{"compound": "orthorhombic Sc3CrC3", "space_group": "No. 63", "method": "DFT-r2SCAN", "modulus of rigidity [GPa]": 84, "elastic modulus (E) [GPa]": 212}
{"compound": "orthorhombic GaAl2N3", "space_group": "No. 36", "method": "r2SCAN+rVV10", "modulus of rigidity [GPa]": 125, "elastic modulus (E) [GPa]": 314}